DFT results

layered perovskite strontium pyroniobate (Cmc2_1, No. 36) / LAK (remark: doubtful: it includes the strain energy of another functional's geometry) / ΔE_f: -3.17 eV/atom
CaScTaIr2, slab cut parallel to the (100) plane, about 9 Å thick, with Rh for the outermost Ir / DFT-PBEsol / mean nearest-neighbour (NN) spacing: 2.607 angstrom / vertical distance between the top and bottom atoms: 6.820 angstrom / distance from a substituent to the closest unsubstituted atom of the slab: 2.404 angstrom
barium vanadium sulfide (BaVS3) (C222_1, No. 20), (110)-oriented surface, 22.9 Å film / DFT-r2SCAN / magnetization M: 0.20 μ_B/atom
LaGa3Al (I4mm, No. 107), neutral La on the Al site, 25-atom cell / DFT-r2SCAN / average outward displacement of the defect's nearest neighbors: 0.303 angstrom / maximum host-atom displacement: 0.558 angstrom